Calculated properties

At the DFT (PBEsol) level, a neutral Si vacancy in Sc2AlSi2 in P4/mbm (30-atom cell, from the pure elements) shows a defect formation enthalpy ΔH_f of 2.12 eV.
According to DFT (PBEsol), the V_Cu⁰ defect (site 5 of 5) in SrMgCu10 in Pmmm, #47 (24-atom cell, from the pure elements) has a defect formation enthalpy ΔH_f of 1.19 eV.